DFT results

According to r2SCAN+rVV10, the reaction O-H* + SiMe3Cl → O-SiMe3* + HCl (first ligand exchange) on hydroxylated α-cristobalite SiO2(101) with 4.9 single silanols per nm² (surface supercell of 1.63 nm²) has a transition-state interatomic distance of the H–Cl bond made in the reaction of 2.04 angstrom, a transition-state interatomic distance of the Si–O bond made in the reaction of 2.15 angstrom, a TS bond length of the O–H bond that is cleaved of 0.98 angstrom, a TS bond length of the Si–Cl bond that is cleaved of 2.54 angstrom and a lower bound on the imaginary frequency of the transition state of 147 cm-1.